Compound & Symmetry & Theory & Remark & Zn$_4$SSe$_2$Te–Cd$_4$SSe$_2$Te mixing energy (I$\bar{4}$ endmembers as reference) [meV/atom] \\
\hline
Zn$_3$CdSSe$_2$Te & #1 & HSE06 & doubtful: it includes the strain energy of another functional's geometry & 6.709 \\